Calculations on NaHf3Pt3CuSn2Sb2 [R3m] with DFT-r2SCAN yield a magnetization M of 0.00 μB per atom.
With r2SCANh, we obtain for LaHSe [P-6m2] a magnetization M of 0.00 μB per atom.
Calculations on CsRbCd2MnTe4 [Ima2] with r2SCAN+rVV10 yield a magnetization M of 0.00 μB per atom.
Calculations on BeB2O4 [Pc] with DFT-r2SCAN yield a magnetization M of 0.00 μB per atom.
With DFT-r2SCAN, we obtain for Y3CH [C2/m] (remark: the magnetic order is undecided) a magnetization M of 0.25 μB per atom.
With r2SCANh, we obtain for CuTaO3 [R-3c] a magnetization M of 0.00 μB per atom.
Calculations on Ni(BrO3)2 (nickel(II) bromate) [P2_1/c] with r2SCAN+U yield a magnetization M of 0.22 μB per atom.
Calculations on MgBa2B6O12 [R-3] with DFT-HSE06 yield a magnetization M of 0.00 μB per atom.
With r2SCAN+U, we obtain for HfFeBiPbO6 [R3] a magnetization M of 0.00 μB per atom.
Calculations on ZnSi2Se [R3m] with DFT-r2SCAN yield a magnetization M of 0.00 μB per atom.
With DFT-r2SCAN, we obtain for wurtzite BAs [P63mc] a magnetization M of 0.00 μB per atom.
Calculations on the Rh-Sn-Bi compound Rh3Sn2Bi [P6mm] with DFT-r2SCAN yield a magnetization M of 0.00 μB per atom.